Calculated properties

When Ra₃B₂Se₆ [R-3c, rhombohedral] is calculated with r2SCAN+rVV10 with independent particles and HSE06's gap, at long wavelengths, the static birefringence Δn (IPA) is 0.334 and the n(0) (IPA) is 2.20.

We ran r2SCAN with independent particles and G0W0's gap, at long wavelengths on MoTaLiO₆ [P-42₁m, tetragonal] and found that its static birefringence Δn (IPA) is 0.068 and its n(0) (IPA) is 2.20.

When RaTeI [Pnma] is calculated with r2SCAN+rVV10 with independent particles and HSE06's gap, at long wavelengths, the static birefringence Δn (IPA) is 0.929 and the n(0) (IPA) is 2.74.

When InGaSeS [P-6m2] is calculated with r2SCAN+rVV10 with independent particles and HSE06's gap, at long wavelengths, the static birefringence Δn (IPA) is 0.053 and the n(0) (IPA) is 2.63.

When Hg2Ge2O5 [C2] is calculated with r2SCAN with independent particles and HSE06's gap, at long wavelengths, the static birefringence Δn (IPA) is 0.337 and the n(0) (IPA) is 1.96.

When TiGe₂N₄ [R-3, rhombohedral] is calculated with r2SCAN with independent particles and HSE06's gap, at long wavelengths, the static birefringence Δn (IPA) is 0.025 and the n(0) (IPA) is 2.29.

We ran r2SCAN+rVV10 with independent particles and HSE06's gap, at long wavelengths on TiHfCa₂N₄ [Pmm2, orthorhombic] and found that its static birefringence Δn (IPA) is 0.105 and its n(0) (IPA) is 2.51.

When Zn₃Ba₂As₂O₂ [I4/mmm, tetragonal] is calculated with r2SCAN with independent particles and r2SCAN's gap, at long wavelengths, the static birefringence Δn (IPA) is 0.002 and the n(0) (IPA) is 3.01.

We ran r2SCAN with independent particles and HSE06's gap, at long wavelengths on Si2As6O7 [R-3] and found that its static birefringence Δn (IPA) is 0.302 and its n(0) (IPA) is 1.99.

When AgSr₂PI₂ [P6₃/mmc, hexagonal] is calculated with r2SCAN+rVV10 with independent particles and HSE06's gap, at long wavelengths, the static birefringence Δn (IPA) is 0.266 and the n(0) (IPA) is 2.41.

When Sc₂Ba₃O₅Te [P4/mmm, tetragonal] is calculated with r2SCAN with independent particles and G0W0's gap, at long wavelengths, the static birefringence Δn (IPA) is 0.043 and the n(0) (IPA) is 2.12.

We ran r2SCAN+rVV10 with independent particles and r2SCAN+rVV10's gap, at long wavelengths on Cs2SeI6 [Fm-3m] and found that its static birefringence Δn (IPA) is 0.000 and its n(0) (IPA) is 2.89.

When K34Cd5SiO24 [P31m] is calculated with r2SCAN with independent particles and HSE06's gap, at long wavelengths, the static birefringence Δn (IPA) is 0.006 and the n(0) (IPA) is 1.73.

When Li4SrSb2 [R-3m] is calculated with r2SCAN+rVV10 with independent particles and HSE06's gap, at long wavelengths, the static birefringence Δn (IPA) is 0.081 and the n(0) (IPA) is 2.85.

We ran r2SCAN+rVV10 with independent particles and HSE06's gap, at long wavelengths on ZrCu₂Br₆ [Cm, monoclinic] and found that its static birefringence Δn (IPA) is 0.196 and its n(0) (IPA) is 2.16.

When ZrMgBr₄Cl₂ [C2, monoclinic] is calculated with r2SCAN+rVV10 with independent particles and G0W0's gap, at long wavelengths, the static birefringence Δn (IPA) is 0.053 and the n(0) (IPA) is 1.84.

We ran r2SCAN with independent particles and HSE06's gap, at long wavelengths on K₂O₂ [Cmce, orthorhombic] and found that its static birefringence Δn (IPA) is 0.106 and its n(0) (IPA) is 1.57.

We ran r2SCAN+rVV10 with independent particles and HSE06's gap, at long wavelengths on Ag₃NaTe₄ [Pnma, orthorhombic] and found that its static birefringence Δn (IPA) is 0.823 and its n(0) (IPA) is 3.51.

We ran r2SCAN+rVV10 with independent particles and HSE06's gap, at long wavelengths on Zn₂NCl [Pna2₁, orthorhombic] and found that its static birefringence Δn (IPA) is 0.040 and its n(0) (IPA) is 2.05.

We ran r2SCAN+rVV10 with independent particles and r2SCAN+rVV10's gap, at long wavelengths on Au₃K₃Sb₂ [R-3m, rhombohedral] and found that its static birefringence Δn (IPA) is 0.046 and its n(0) (IPA) is 3.38.

We ran r2SCAN+rVV10 with independent particles and HSE06's gap, at long wavelengths on CdInCl3 [Pnma] and found that its static birefringence Δn (IPA) is 0.046 and its n(0) (IPA) is 2.09.

We ran r2SCAN+rVV10 with independent particles and r2SCAN+rVV10's gap, at long wavelengths on BaTl₂S₂ [R-3m, rhombohedral] and found that its static birefringence Δn (IPA) is 0.028 and its n(0) (IPA) is 2.74.

When NbBa₃Sb₃O [Pnma, orthorhombic] is calculated with r2SCAN+rVV10 with independent particles and HSE06's gap, at long wavelengths, the static birefringence Δn (IPA) is 0.411 and the n(0) (IPA) is 3.05.

When CoMg₂H₅ [I4mm, tetragonal] is calculated with r2SCAN with independent particles and r2SCAN's gap, at long wavelengths, the static birefringence Δn (IPA) is 0.413 and the n(0) (IPA) is 2.67.

We ran r2SCAN+rVV10 with independent particles and HSE06's gap, at long wavelengths on SrGe₂S₅ [Fd-3m, cubic] and found that its static birefringence Δn (IPA) is 0.000.

We ran r2SCAN+rVV10 with independent particles and HSE06's gap, at long wavelengths on SnAu₂K₂S₄ [P-1, triclinic] and found that its static birefringence Δn (IPA) is 0.145 and its n(0) (IPA) is 2.25.

When C3N4 [P-6m2] is calculated with r2SCAN+rVV10 with independent particles and HSE06's gap, at long wavelengths, the static birefringence Δn (IPA) is 0.706 and the n(0) (IPA) is 2.12.

When BaCu2O2 [I41/amd] is calculated with r2SCAN+rVV10 with independent particles and HSE06's gap, at long wavelengths, the static birefringence Δn (IPA) is 0.027 and the n(0) (IPA) is 2.25.

When Sn2BrF3 [P213] is calculated with r2SCAN with independent particles and HSE06's gap, at long wavelengths, the static birefringence Δn (IPA) is 0.000 and the n(0) (IPA) is 1.99.

When BaLiP [P4/nmm, tetragonal] is calculated with r2SCAN+rVV10 with independent particles and HSE06's gap, at long wavelengths, the static birefringence Δn (IPA) is 0.273 and the n(0) (IPA) is 2.94.

We ran r2SCAN+rVV10 with independent particles and HSE06's gap, at long wavelengths on CaNa₂TeBr₂ [I4/mmm, tetragonal] and found that its static birefringence Δn (IPA) is 0.103 and its n(0) (IPA) is 1.96.

We ran r2SCAN+rVV10 with independent particles and HSE06's gap, at long wavelengths on Ti₂Ca₃ON₄ [Immm, orthorhombic] and found that its static birefringence Δn (IPA) is 0.074 and its n(0) (IPA) is 2.45.